First-principles data

Within LAK on r²SCAN geometries, an O atom (bonded to 2 In and 1 Zn; 3.93 Å from the defect) at an O vacancy holding one H (charge +1; as H on metal; the missing O was bonded to 1 In, 1 Ga and 1 Zn; nearest metals Zn at 1.9 Å, In at 2.1 Å, Ga at 2.7 Å, Zn at 3.4 Å and Zn at 3.4 Å) in amorphous InGaZnO4 of low density (5.53 g/cm³) (remark: such values missed their lab check; a learned potential made the glass; includes a lasting rearrangement of the glass; the sign means little, as η is near 1) is found to have a C_Q (e²qQ/h) of ¹⁷O of -3.86 MHz.